ZrTi2PtN (No. 123); r2SCAN; reflectance (450 nm): 49 %; reflectance (550 nm): 49 %; reflectance (633 nm): 50 %; reflectance (650 nm): 52 %
LaV2Ge2 (No. 139); r2SCAN; field gradient Vzz (La): -6.86 ×10²¹ V/m²; field gradient's asymmetry (La): 0.00; quadrupole coupling size (La): 34.2 MHz; highest NQR line (La): 7.32 MHz; field gradient Vzz (V): -0.13 ×10²¹ V/m²; field gradient's asymmetry (V): 0.00
PbMnO(BO3) (No. 62); HSE06; computed least direct gap: 2.53 eV; computed band gap with spin-orbit coupling: 2.25 eV
Ca4Pd3Zn (No. 25); r2SCAN; plasma frequency: 3.73 eV; rms Fermi velocity: 5.22 ×10⁵ m/s; resistivity times mean free path: 20.5 ×10⁻¹⁶ Ω m²; lowest plasma frequency: 3.14 eV; highest plasma frequency: 4.44 eV; resistivity times mean free path along best axis: 15.1 ×10⁻¹⁶ Ω m²
FePd12Ga3 (No. 123); r2SCAN; states at the Fermi level per eV per atom of its element (Fe 3d): 0.46; states at the Fermi level per eV per atom of its element (Pd 4d): 0.76; states at the Fermi level per eV per atom of its element (Ga 4s): 0.18; states at the Fermi level per eV per atom of its element (Ga 4p): 0.16
HgP2 (No. 160); HSE06; computed band gap: 0.7 eV
TlCoAsCl6 (No. 149); r²SCAN+U+rVV10 shifted to the HSE06 gap; refractive index at long wavelengths: 2.03; electronic permittivity: 4.12; refractive index at 589 nm: 2.11; birefringence at long wavelengths: 0.004; birefringence at 589 nm: 0.007; Abbe number: 17
DyNiGe3 (No. 65); r2SCAN; bulk modulus: 108 GPa
ZrSnSe3S (No. 31); r²SCAN+rVV10; bulk over shear modulus: 1.78; longitudinal sound speed: 3.21 km/s; transverse sound speed: 1.82 km/s; mean sound speed: 2.02 km/s; Debye temperature: 204 K; minimum lattice thermal conductivity: 0.44 W/(m K)
Na2TlInSe4 (No. 82); r²SCAN+rVV10; elastic constant (C11): 51.9 GPa; elastic constant (C12): 25.6 GPa; elastic constant (C13): 24.6 GPa; elastic constant (C33): 19.0 GPa; elastic constant (C44): 12.4 GPa; elastic constant (C66): 1.3 GPa
Ti(SeO3)2 (No. 14); r2SCAN; shear modulus: 26.2 GPa; Young's modulus: 66.4 GPa; Poisson ratio: 0.27; density: 3.94 g/cm³; hydrostatic bulk modulus: 37.6 GPa; universal anisotropy index: 4.7
Ni(NH3)2Br2 (C2/m); HSE06; computed least direct gap: 3.86 eV
WAlGe (F222); r2SCAN; energy of formation: 0.0 eV per atom
Sc3Zr3NiTe2 (P-62m); r2SCAN; electrons per atom (filled shells, Sc 3d): 2.0; band centre from the Fermi level (filled shells, Sc 3d): -1.51 eV; electrons per atom (filled shells, Zr 4d): 3.2; band centre from the Fermi level (filled shells, Zr 4d): -1.61 eV; electrons per atom (filled shells, Ni 3d): 8.7; band centre from the Fermi level (filled shells, Ni 3d): -2.63 eV
GeN2I2 (No. 12); HSE06; computed band gap: 2.8 eV
UCr2Al20 (No. 227); r2SCAN; field gradient Vzz (U): 0.00 ×10²¹ V/m²; field gradient Vzz (Cr): -2.52 ×10²¹ V/m²; field gradient's asymmetry (Cr): 0.00; quadrupole coupling size (Cr): 9.13 MHz; highest NQR line (Cr): 4.56 MHz